## RbMgMoCl6 in P312
r2SCAN+U+rVV10 results
in-plane (ab) hole effective mass: 9.0 m0
m$_h$* (∥ c): 9.1 m0

## V$_3$Bi$_2$K$_3$O$_{12}$ in C2/c
r²SCAN results
m$_h$* (4° from c): 1.8 m0
m$_h$ at 4° to the (100) plane normal: 6.9 m0
hole mass along the b-axis: 8.9 m0

## CuAgTl$_2$I$_4$ in I-42m
r2SCAN+rVV10 results
in-plane (ab) hole effective mass: 6.9 m0
m$_h$* (∥ c): 2.4 m0

## FeTlLiBr$_4$ in I-4
r2SCAN+U+rVV10 results
in-plane (ab) hole effective mass: 1.4 m0
m$_h$* (∥ c): 0.80 m0

## K4Zn2SnGe in Amm2
r²SCAN results
hole mass along the a-axis: 0.76 m0
hole mass along the b-axis: 0.80 m0
m$_h$* (∥ c): 2.5 m0

## Cr$_2$K$_3$P$_3$S$_{12}$ in P2$_1$/c
r2SCAN+rVV10 results
hole mass along the b-axis: 19 m0
hole mass along the a-axis: 30 m0

## Mo$_2$BaTl$_2$O$_8$ in R-3m
r²SCAN results
in-plane (ab) hole effective mass: 1.1 m0
m$_h$* (∥ c): 1.9 m0

## PdGdSbO$_6$ in P312
r²SCAN results
in-plane (ab) hole effective mass: 5.2 m0
m$_h$* (∥ c): 2.1 m0

## PbNaP$_3$O$_9$ in P-1
r²SCAN results
effective mass of holes at 21° to the ac-plane normal: 2.2 m0
m$_h$ at 10° to the (100) plane normal: 5.7 m0
m$_h$* (18° from c): 11 m0

## C$_{10}$H$_{18}$Cl$_4$CuN$_4$ in P-1
r2SCAN+rVV10 results
effective mass of holes at 10° to the ac-plane normal: 47 m0

## ScAgNa$_2$Cl$_6$ in R3
r2SCAN+rVV10 results
in-plane (ab) hole effective mass: 5.8 m0
m$_h$* (∥ c): 4.5 m0

## CsAl$_3$Se$_8$O$_{21}$ in P-62c
r²SCAN results
in-plane (ab) hole effective mass: 8.2 m0
m$_h$* (∥ c): 4.3 m0

## K$_2$SbF$_6$ in P4$_2$/mnm
r²SCAN results
in-plane (ab) hole effective mass: 7.8 m0
m$_h$* (∥ c): 12 m0

## YZn3P3 in P63/mmc
r²SCAN results
in-plane (ab) hole effective mass: 0.36 m0
m$_h$* (∥ c): 0.77 m0

## Cu$_4$La$_4$K$_2$S$_9$ in C2/m
r²SCAN results
hole mass along the b-axis: 0.58 m0
hole effective mass at 3° from the a axis: 1.4 m0
valence-band hole effective mass at an angle of 3° to the reciprocal axis c*: 12 m0

## BiSr$_2$SbS$_5$ in Cmc2$_1$
r2SCAN+rVV10 results
m$_h$* (∥ c): 0.28 m0
hole mass along the a-axis: 0.97 m0
hole mass along the b-axis: 6.6 m0

## C$_{15}$H$_{10}$ClNO$_4$S in P-1
r2SCAN+rVV10 results
effective mass of holes at 18° to the b-axis: 5.8 m0
hole effective mass at 18° from the a axis: 19 m0

## UTl$_2$Cl$_6$ in C2/m
r2SCAN+U results
hole mass along the a-axis: 8.2 m0
hole mass along the b-axis: 9.7 m0

## RbK2TiBr6 in P1
r2SCAN+U+rVV10 results
m$_h$ at 16° to the (100) plane normal: 9.1 m0
effective hole mass 16° away from the [01−1] direction: 18 m0
hole effective mass along [011]: 43 m0

## C$_4$H$_{14}$F$_4$N$_2$Si in P2$_1$/c
r2SCAN+rVV10 results
effective hole mass 8° away from the [10−1] direction: 1.7 m0
effective hole mass 2° away from the [101] direction: 6.1 m0
hole mass along the b-axis: 6.3 m0

## YAgKCl$_5$ in C2/c
r2SCAN+rVV10 results
hole mass along the b-axis: 5.3 m0
hole effective mass at 11° from the a axis: 6.6 m0
valence-band hole effective mass at an angle of 11° to the reciprocal axis c*: 8.2 m0

## PbUTaS6 in P-31c
r2SCAN+rVV10 results
in-plane (ab) hole effective mass: 0.50 m0
m$_h$* (∥ c): 0.41 m0

## Cs2GeP2 in Ibam
r2SCAN+rVV10 results
m$_h$* (∥ c): 0.60 m0
hole mass along the b-axis: 1.4 m0
hole mass along the a-axis: 1.8 m0

## MoInAgO$_5$ in C2/c
r²SCAN results
hole mass along the b-axis: 4.6 m0
m$_h$ at 7° to the (100) plane normal: 5.5 m0
m$_h$* (7° from c): 13 m0

## C24H32Cl2N8O2Pt in P-1
r2SCAN+rVV10 results
effective hole mass 12° away from the [101] direction: 8.0 m0
effective mass of holes at 5° to the b-axis: 20 m0

## BaAl2Ge2O8 in C2/c
r²SCAN results
effective hole mass 5° away from the [10−1] direction: 5.9 m0
valence-band hole effective mass at an angle of 25° to the reciprocal axis c*: 22 m0

## NpPbLiBr$_6$ in P-31c
r2SCAN+rVV10 results
in-plane (ab) hole effective mass: 27 m0
m$_h$* (∥ c): 26 m0

## ordered Rb$_{0.2}$K$_{0.8}$H in C2/m
r²SCAN results
hole effective mass at 6° from the a axis: 1.5 m0
hole mass along the b-axis: 1.8 m0
valence-band hole effective mass at an angle of 6° to the reciprocal axis c*: 2.3 m0

## C$_{14}$H$_{24}$Cu$_2$O$_{18}$ in P-1
r2SCAN+rVV10 results
m$_h$* (9° from c): 21 m0
hole effective mass at 26° from the a axis: 37 m0

## MoBaRbF$_6$ in P-31c
r2SCAN+U results
in-plane (ab) hole effective mass: 34 m0

## C$_{12}$H$_{10}$Cu$_3$N$_{36}$O$_2$ in P-1
r2SCAN+rVV10 results
effective mass of holes at 12° to the b-axis: 46 m0

## cadmium tellurate in P2/c
r²SCAN results
m$_h$* (∥ c): 1.7 m0
hole effective mass along a*: 2.2 m0
hole mass along the b-axis: 3.2 m0